DFT results

DFT (r2SCAN) predicts that TaNb2Re3 in No. 164 has a shear modulus of elasticity of 147 GPa and a Young's modulus E of 376 GPa.

r2SCAN+rVV10 gives the Mg4Cd4O(O2)F12(0001) surface in No. 160 (remark: perhaps lowered by a distortion) a surface energy of 0.9 J m-2.

hybrid DFT (HSE06) gives BeCN2 in No. 2 a calculated lowest direct bandgap of 3.85 eV.

DFT (r2SCAN) predicts that CaIr2Al2 in No. 139 has a formation energy from the elements of -0.8 eV/atom.

DFT (r2SCAN) gives Nd3TaN4 in No. 15 an incompressibility of 161 GPa.

a hydrogen-like model (on r2SCAN's band mass) gives an interstitial hydrogen atom in CuHg2BS4 in No. 82 (remark: a hydrogen-like estimate) an EC − ED of 0.01 eV and a trap depth of the deepest defect level, relative to the nearest band edge of 0.01 eV.

GW (G₀W₀@r2SCAN) predicts that CaYGaSe4 in No. 62 (start: r²SCAN) has a calculated VBM–CBM gap of 3.4 eV.

r2SCAN+rVV10 predicts that AsI3 in No. 147 has a calculated VBM–CBM gap of 2.2 eV. In experiments on AsI3 (R-3), the band gap is 2.31 eV (90 K, indirect, optical absorption).

a hydrogen-like model (on r2SCAN+rVV10's band mass) gives an interstitial hydrogen atom in TaTe2Cl6 in No. 2 (remark: a hydrogen-like estimate) a trap depth of the deepest defect level, relative to the nearest band edge of 0.11 eV and an EC − ED of 0.11 eV.

r2SCAN+U gives Mg8AlV15O32 in No. 166 a ρ_calc of 4.18 g/cm^3 and an energy relative to competing phases of 3 meV/atom.

DFT (r2SCAN) gives TlTi2CO2 in No. 194 a formation energy from the elements of -1.9 eV/atom.

r2SCAN+rVV10 gives AgMg3GaTe5 in No. 20 a V/N of 32 Å^3/atom.

DFT-PBEsol gives NbInAl2 in No. 139 a ρ_calc of 6.27 g/cm^3, an energy relative to competing phases of 108 meV/atom and a Fermi-level density of states of 0.12 per eV per atom.

r2SCAN+rVV10 predicts that interstitial Cu in In2S3 in I41/amd has a partial atomic volume of a single added Cu atom of -3.7 Å^3 and a net spin moment change of the simulation cell after inserting one copper atom of 0.00 Bohr magnetons.

DFT (r2SCAN) gives Ag7V8O24 in Pm (remark: the magnetic order is undecided) a maximum on-site magnetic moment of 0.35 Bohr magnetons, a saturation magnetisation μ_0M_s of 0.02 T, a Fermi-level spin polarization magnitude of 50 % and an energy advantage of parallel spin alignment over the best alternative arrangement of 0.0 meV per magnetic atom.

r2SCAN+rVV10 predicts that the (111) surface of BaAu2Te2 in Fmmm has a surface energy of 0.4 J m-2.

r2SCAN+rVV10 gives defect chalcopyrite CdGa2Se4 in I-4 a ρ_calc of 5.28 g/cm^3, an energy relative to competing phases of -18 meV/atom and a cohesive energy (E_coh) of 3.33 eV/atom. When it is measured, the density is 5.32 g/cm³ (defect chalcopyrite).

r2SCAN+U predicts that inverse spinel NiAl2O4 in No. 74 has a shear modulus of elasticity of 82 GPa and a Young's modulus E of 218 GPa.

DFT (r2SCAN) predicts that Pr4Th6H6Se15 in P63/m has a ρ_calc of 7.57 g/cm^3 and an energy relative to competing phases of -13 meV/atom.

the study of doping limits (r2SCAN, against HSE06's band edges) predicts that Cs2HfO2(O2) in No. 15 has a p-type dopability limit above the valence band edge of 0.27 eV.

DFT (r2SCAN) gives Sc2Fe2Br in No. 194 (remark: the magnetic order is undecided) a maximum on-site magnetic moment of 1.46 Bohr magnetons, a saturation magnetisation μ_0M_s of 0.00 T, a Fermi-level spin polarization magnitude of 0.00 % and an energy advantage of parallel spin alignment over the best alternative arrangement of -1.8 meV per magnetic atom.

DFT (LDA) predicts that Ni4B2P in No. 62 has a shear modulus of elasticity of 64 GPa and a Young's modulus E of 176 GPa.

r2SCAN+rVV10 gives KGaOS in No. 63 a V/N of 19 Å^3/atom.

HSE06+D3 predicts that Ba3Ge(PF6)8 in C2 has a net spin moment of 0.0 Bohr magnetons per atom.